First-principles data

Q: What does HSE06 ΔSCF on r2SCAN+rVV10 geometries give for a surface Al atom (bonded to 2 O, and to 2 F of the adsorbate; 0.9 Å above the adsorbate-free surface's top heavy atom) beside the adsorbed product of the step MoF6 → MoF5* + F* on bare α-Al2O3(0001) (coverage 0.73 per nm²) (remark: its lab check passed, but had no case like this; its calibration, in a metal, may not carry over; the product may have lower forms)?
A: The E_B(Al 2p3/2) (adsorbate-free surface E_vac = 0, calibrated to one experimental line) is 78.84 eV.

Task: estimate the PBEsol ΔSCF on r2SCAN+rVV10 geometries result for a surface Al atom (bonded to 6 Ru and 3 Al, and to N of the adsorbate; 0.1 Å above the adsorbate-free surface's top heavy atom) beside intact adsorbed NH on bare RuAl (110) substrate (surface concentration Γ = 1.00 nm⁻²) (remark: its lab check passed, but had no case like this; its calibration, in a metal, may not carry over).
Answer: binding energy E_b of the aluminum 2p3/2 level with respect to the Fermi energy after calibration to one experimental line 72.08 eV

Q: What does r2SCAN ΔSCF on r2SCAN+rVV10 geometries give for a surface Al atom (bonded to 4 N; 2.4 Å below the surface's top heavy atom; one of 6 alike) of AlN(10-10), with one F on each top Al and one H on each top N (remark: its lab check passed, but had no case like this; its calibration, in a metal, may not carry over)?
A: The E_B(Al 2p3/2) (E_vac = 0, calibrated to one experimental line) is 80.26 eV.

Task: estimate the r2SCAN ΔSCF on r2SCAN+rVV10 geometries result for a surface Al atom (bonded to 7 Al, and to Si of the adsorbate; 0.3 Å above the adsorbate-free surface's top heavy atom) beside the adsorbed product of the step SiMe3(NMe2) → SiMe3* + NMe2* on bare Al(111) (coverage 0.91 per nm²) (remark: its lab check passed, but had no case like this; the product may have lower forms).
Answer: binding energy E_b of the aluminum 2p3/2 level with respect to the Fermi energy after calibration to one experimental line 72.43 eV, Al 2p3/2 chemical shift referenced to the substrate's own Al 2p3/2 line -0.22 eV, initial-state contribution to the substrate-referenced aluminum 2p3/2 binding-energy shift -0.21 eV and core-hole screening contribution to the Al 2p3/2 BE shift relative to the substrate signal -0.01 eV

Task: estimate the r2SCAN ΔSCF on r2SCAN+rVV10 geometries result for an Al atom (bonded to 2 C and Cl, and to Ni of the surface) of intact adsorbed AlMe2Cl on bare NiAl (110) substrate (surface concentration Γ = 1.08 nm⁻²) (remark: its lab check passed, but had no case like this; its calibration, in a metal, may not carry over).
Answer: binding energy E_b of the aluminum 2p3/2 level with respect to the Fermi energy after calibration to one experimental line 72.49 eV

Q: What does PBEsol ΔSCF on r2SCAN+rVV10 geometries give for an Al atom (in AlCl; bonded to Cl, and to 3 Co of the surface) of reacted AlCl3 (split into AlCl (on Co) and 2 × Cl (on Co)) on adsorbate-free Co (0001) facet (surface concentration Γ = 1.19 nm⁻²) (remark: its lab check passed, but had no case like this; its calibration, in a metal, may not carry over; other products may be lower)?
A: The binding energy E_b of the aluminum 2p3/2 level with respect to the Fermi energy after calibration to one experimental line is 73.02 eV.